First-principles data

Stillinger-Weber (force field) run on ZnHgSe2 (space group P3m1) finished: volume per atom = 25.3 Å3/atom
CHGNet 0.3.0 (machine-learned potential) run on GaScO3 (space group R32), +1% (0001) biaxial strain finished: strain energy = 2.298 meV/atom, avg. in-plane stress (+ = tension) = 3.337 GPa
PBE+D3(BJ) run on PtTaS2Se2 (space group P-3m1), -0.5% (0001) biaxial strain finished: lattice parameter a = 3.494 angstrom, cell length c = 11.10 angstrom, density = 8.464 g cm⁻³, average distance from each atom to its closest neighbor = 2.490 angstrom, min. Pt–1NN distance = 2.377 angstrom, maximum first-shell bond length around platinum = 2.377 angstrom
PBE+D4 run on Sb2Te3, nanosheet, in-plane ε_xx = ε_yy = +2% finished: lowest zone-centre optic mode frequency (negative when imaginary) = 47.95 cm^-1
PET-OMAD-S (machine-learned potential) run on ZnHg2S2Se (space group P3m1), at the lattice parameters of Cd2ZnS2Se finished: elastic constant C44 = 16.68 GPa, Poisson's ratio from the Hill-averaged bulk and shear moduli = 0.370, polycrystalline longitudinal sound velocity = 3.483 km/s, transverse wave speed c_T in a polycrystalline solid = 1.581 km/s, Debye characteristic temperature from elastic data = 184.2 K
PBE0@PBE run on CuAu-I GaAlAs2 finished: computed band gap = 2.43 eV
DFT-PBE run on VMg7 (space group I4/mmm) finished: electronic density of states near the Fermi level (within about 0.4 eV) = 0.528 states/eV per atom, largest on-site spin moment = 2.496 Bohr magnetons
DFT-PBE run on ZrAl2SrO6 (space group P4/mmm) finished: lattice parameter a = 3.712 angstrom, cell length c = 7.445 angstrom, density = 5.322 g cm⁻³, average distance from each atom to its closest neighbor = 1.995 angstrom
MACE-MPA-0 (machine-learned potential) run on Zn4Cd3MgO8 (space group P3m1) finished: lowest zone-centre optic mode frequency (negative when imaginary) = 26.62 cm^-1
HSE06@PBE run on Li5NaP2 (space group P3m1), +1% (0001) biaxial strain finished: computed band gap = 1.61 eV
DFT-PBE run on Al5CoW2 (space group P4/mmm) finished: magnetic moment = 0.20 μB/atom
DFT-PBE run on Mo4Cr4CN7 (space group P3m1), -1% biaxial strain in the (0001) plane (remark: doubtful) finished: electronic density of states near the Fermi level (within about 0.4 eV) = 0.558 states/eV per atom, strain energy = 3.953 meV/atom, avg. in-plane stress (+ = tension) = -7.061 GPa
DFT-PBEsol run on CdGeAs4O2 (space group P-6m2) finished: E_form = 0.00 eV per atom
DFT-r2SCAN run on NbSiC2 (space group P63mc) finished: lowest zone-centre optic mode frequency (negative when imaginary) = 90.69 cm^-1
WC run on LaFeZn2 (space group P4/mmm) (remark: not the ground state) finished: Fermi velocity averaged over the Fermi surface = 2.411 10⁵ m/s, spin polarization P close to the Fermi level = -48.03 %, largest on-site spin moment = 2.354 Bohr magnetons
r2SCAN+rVV10 run on LaSbO3 (space group P21/m) (remark: doubtful: it includes the strain energy of another functional's geometry) finished: E_form = -2.69 eV per atom